Computed values

Task: estimate the DFT-PBEsol result for antipolar orthorhombic (Pbca) ZrO2 co-doped with 3.12 cat.% Si and 3.12 cat.% Ce (0 GPa, Zr30SiCeO64 quasirandom supercell, single configuration) (remark: not checked against measurements).
Answer: smallest pseudocubic lattice constant 5.025 angstrom, intermediate pseudocubic lattice parameter 5.083 angstrom and pseudocubic long-axis length 5.240 angstrom

Q: What does DFT (LDA) give for tetragonal Hf0.5Zr0.5O2 in P42/nmc with Si at 3.12% of the cation sites and uncompensated O vacancies at 3.12% of the O sites (0 GPa, Zr16Hf15SiO62 quasirandom supercell, single configuration) (remark: not checked against measurements)?
A: The smallest pseudocubic lattice constant is 5.005 angstrom.

Q: What does r2SCAN+rVV10 give for monoclinic Hf0.5Zr0.5O2, space group P21/c, with Sr on 6.25% and W on 6.25% of cation sites (0 GPa, Hf14Zr14Sr2W2O64 quasirandom supercell, single configuration) (remark: not checked against measurements)?
A: The smallest pseudocubic lattice constant is 5.136 angstrom, the intermediate pseudocubic lattice parameter is 5.234 angstrom and the pseudocubic long-axis length is 5.281 angstrom.

Task: estimate the DFT (r2SCAN) result for monoclinic HfO2, space group P21/c, with La on 3.12% and P on 3.12% of cation sites (0 GPa, Hf30LaPO64 quasirandom supercell, single configuration) (remark: not checked against measurements).
Answer: smallest pseudocubic lattice constant 5.142 angstrom, intermediate pseudocubic lattice parameter 5.168 angstrom and pseudocubic long-axis length 5.374 angstrom

Task: estimate the DFT (LDA) result for antipolar orthorhombic (Pbca) ZrO2 with V on 12.5% of the cation sites and N on 6.25% of the anion sites (stress-free, one quasi-random Zr28V4O60N4 cell) (remark: not checked against measurements).
Answer: smallest pseudocubic lattice constant 4.941 angstrom, intermediate pseudocubic lattice parameter 5.002 angstrom and pseudocubic long-axis length 5.170 angstrom

Task: estimate the r2SCAN+rVV10 result for polar orthorhombic (Pca21) ZrO2 with In on 6.25% of the cation sites and compensating vacancies on 1.56% of the O sites (clamped to the polar phase's (111) plane at +2% biaxial strain, in its own lowest orientation, one quasi-random Zr30In2O63 cell) (remark: not checked against measurements).
Answer: smallest pseudocubic lattice constant 5.110 angstrom, intermediate pseudocubic lattice parameter 5.123 angstrom and pseudocubic long-axis length 5.322 angstrom

Task: estimate the DFT-PBEsol result for polar orthorhombic (Pca21) Hf0.5Zr0.5O2 with uncompensated vacancies on 1.56% of the O sites (clamped to the polar phase's (111) plane at +2% biaxial strain, in its own lowest orientation, one quasi-random Hf16Zr16O63 cell) (remark: not checked against measurements).
Answer: smallest pseudocubic lattice constant 5.077 angstrom, intermediate pseudocubic lattice parameter 5.081 angstrom and pseudocubic long-axis length 5.288 angstrom

Task: estimate the r2SCAN+rVV10 result for barium-doped Hf0.5Zr0.5O2 in the polar Pca2_1 phase, Ba on 3.12% of cation sites with compensating V_O on 1.56% of O sites (εxx = εyy = +3% referred to the polar phase's (001) plane, this phase's own lowest-energy orientation, one SQS realization, Zr16Hf15BaO63) (remark: not checked against measurements).
Answer: smallest pseudocubic lattice constant 4.964 angstrom, intermediate pseudocubic lattice parameter 5.194 angstrom and pseudocubic long-axis length 5.430 angstrom